Simulation summary

Formula	System	Theory	Remark	Electric quadrupole coupling constant C_Q of the O-17 nucleus [MHz]
amorphous InGaZnO4 of low density (5.24 g/cm³)	O atom (bonded to 1 In, 1 Ga and 2 Zn; 3.50 Å from the defect) at interstitial H (charge -1; as H on metal; nearest metals In at 1.8 Å, In at 2.9 Å, Zn at 3.3 Å, In at 3.4 Å and Zn at 3.5 Å)	HSE06 on r2SCAN geometries	such values missed their lab check; a learned potential made the glass; usually not the lowest form at this charge	1.70